bare TiN(100) surface, reaction Mo(MeCp)(CO)2(NO) → O* + C8H7MoNO2* (Mo(MeCp)(CO)2(NO) = dicarbonyl(methylcyclopentadienyl)(nitrosyl)molybdenum) at a full inhibitor layer of acetylacetone (enol) (bound by Hacac → C5H7O2* + ½ H2; 3.4 per nm²), 1.78 nm² cell | r²SCAN+rVV10 | Bader charge of the reacting Ti atom at the transition state 2.02 e | Bader charge of the reacting N atom at the transition state -0.61 e | Bader charge of the reacting O atom at the transition state -0.80 e